{"compound": "gadolinium lanthanum silicide (GdLaSi4)", "space_group": "I-4m2, #119", "method": "MACE-MPA-0 (machine-learned potential)", "G_Hill [GPa]": 41.93, "isotropic Young's modulus in the Voigt–Reuss–Hill (VRH) scheme [GPa]": 108.2, "elastic tensor component C11 [GPa]": 112.5, "elastic tensor component C12 [GPa]": 71.98, "elastic tensor component C13 [GPa]": 65.63, "elastic tensor component C33 [GPa]": 147.2}
{"compound": "SnO2 (stannic oxide)", "space_group": "P4_2/mnm, #136", "system": "lattice fixed to that of TiO2", "experiment": "unstrained SnO2 (P42/mnm): band gap 3.6 eV (bulk)", "method": "HSE06 hybrid DFT", "theoretical smallest direct gap [eV]": 4.499}
{"compound": "tantalum niobium titanium nitride (TaNb2TiN4)", "space_group": "R3m, #160", "method": "LAK", "density of states within about 0.2 eV of the Fermi energy [states/eV per atom]": 0.433}
{"compound": "GeSi2", "space_group": "Imma", "system": "at 1.5 GPa", "method": "Tersoff (force field)", "volume [Å^3/atom]": 20.5}